Calculated properties

At the r2SCAN level, AlSb shows a bulk modulus K of 56 GPa. Experiment gives it a bulk modulus of 58.2 GPa (zincblende).
At the PBE level, CaMg2Bi2 (P-3m1) shows a me* of 0.04 m₀.
According to PBEsol, tetragonal MgO2Zn (P-4m2) ((1,1) superlattice) has a V/N of 12 Å³/atom.
At the LDA level, a nanosheet of Al2GeI2 (bilayer, parallel stacking, I over Ge) shows a N(E) within ~0.2 eV of EF of 0.221 states/eV per atom and an interlayer binding energy of the bilayer of 0.146 J/m².
According to PBE, trigonal AsIn6N2P2Sb (P3m1) ((1,1) superlattice) has a mass density of 5.482 g/cm^3, an average nearest-neighbor distance of 2.414 Å, a lattice constant a of 4.075 Å, a lattice parameter c of 20.54 Å and an average distance from As to its 4 nearest neighbors of 2.611 Å.
At the r2SCAN level, trigonal SeTeZn2 (P3m1) shows a me* of 0.14 m₀.
According to r2SCAN, a nanosheet of GaSe (two stacked monolayers, same orientation, selenium over hollow sites) has an electron affinity (EA) of 3.8 eV.
According to PBEsol, tetragonal BiLiMg (P4/nmm) has a ΔHf of -0.4 eV/atom.